crystal, space group, case, theory, remark, formation enthalpy [eV]
Co2CuAl2 intermetallic, R-3m, "neutral aluminum monovacancy, 35-atom cell, from the pure elements", SevenNet-0 (machine-learned potential), -, 1.4
Ga6NP5, C222, "neutral phosphorus monovacancy (site 2 of 3), 24-atom cell, from the pure elements", SCAN+rVV10, doubtful: it includes the strain energy of another functional's geometry, 3.2
indium aluminum antimonide In3Al2Sb5, Cm, "neutral aluminum monovacancy, 30-atom cell, from the pure elements", HSE, doubtful: it includes the strain energy of another functional's geometry, 3.2
Ga2B5P6Sb, R3m, "neutral antimony antisite on the gallium site (3-fold site), 42-atom cell, from the pure elements", r²SCAN, -, 3.4
CdZn5S5Se, R3, "neutral selenium antisite on the zinc site (site 2 of 3), 24-atom cell, from the pure elements", r2SCAN+rVV10, doubtful: it includes the strain energy of another functional's geometry, 3.7
NbNi5, F-43m, "neutral Nb vacancy, 24-atom cell, Nb-rich", r2SCAN+rVV10, -, 5.3
Ti3Co5, Pbam, "neutral Ti vacancy (10-fold site), 32-atom cell, Ti-rich", r²SCAN, doubtful, 2.4
indium rhenium oxide In6ReO12, R-3, "neutral copper interstitial, 38-atom cell, from the pure elements", r2SCAN+rVV10, doubtful: it includes the strain energy of another functional's geometry, 2.4
Pt11In5, P2/m, "neutral Pt vacancy (site 3 of 7), 32-atom cell, Pt-rich", SevenNet-0 (machine-learned potential), -, 0.8
MgScCuZn intermetallic, F-43m, "neutral zinc antisite on the scandium site, 32-atom cell, from the pure elements", GGA-PBEsol, -, 1.6
Hf2Se3Te, P2/m, "neutral lithium interstitial, 24-atom cell, from the pure elements", r2SCAN+D3(BJ)+SOC, doubtful: it includes the strain energy of another functional's geometry, -1.5
barium titanium molybdenum oxide Ba2TiMoO6, Fm-3m, "neutral molybdenum monovacancy, 40-atom cell, from the pure elements", r²SCAN, doubtful, 3.3
CoNiInSb, Pmma, "neutral Co-on-In antisite, 32-atom cell, from the pure elements", PET-OMat-S (machine-learned potential), -, 1.5
SrBiAsO5, P-1, "neutral strontium monovacancy, 32-atom cell, from the pure elements", BEEF-vdW, doubtful: it includes the strain energy of another functional's geometry, 10.3
copper gallium aluminum oxide CuGa4AlO8, F-43m, "neutral gallium monovacancy, 28-atom cell, from the pure elements", r²SCAN, "doubtful: a missing or small moment may come from starting with too little spin, or none", 4.3
Y2PdGa7, P4mm, "neutral Ga vacancy (site 5 of 5), 30-atom cell, from the pure elements", GGA-PBEsol, -, 0.1
D03-ordered Fe3Al, -, "neutral aluminum antisite on the iron site (next to 8 Fe), 32-atom cell, Al-rich", r²SCAN, -, -0.1
titanium platinum telluride TiPt3Te8, P-3m1, "neutral tellurium monovacancy (site 1 of 4), 36-atom cell, from the pure elements", r2SCAN+D3(BJ), doubtful, 1.7
BaMn2As2O, P4/mmm, "neutral arsenic antisite on the manganese site, 24-atom cell, from the pure elements", r²SCAN, doubtful: it includes the strain energy of another functional's geometry, 3.2
Ir2ZnGa, Fm-3m, "neutral Ir vacancy, 32-atom cell, from the pure elements", r2SCAN+SOC, doubtful, 0.9
hafnium titanium tantalum nitride Hf2TiTaN, P4/mmm, "neutral tantalum monovacancy, 40-atom cell, from the pure elements", r2SCAN+SOC, -, 1.9
Mg2Zn4S3Se3, Pm, "neutral Zn interstitial, 24-atom cell, from the pure elements", PET-OMAD-S (machine-learned potential), -, 2.6
calcium manganese germanide Ca2MnGe2, C2/m, "neutral calcium monovacancy (5-fold site), 30-atom cell, from the pure elements", GGA-PBEsol, -, 2.5
yttrium scandium oxide Y2Sc2O, P4/mmm, "neutral scandium antisite on the yttrium site, 30-atom cell, from the pure elements", rev-vdW-DF2, doubtful: it includes the strain energy of another functional's geometry, 0.3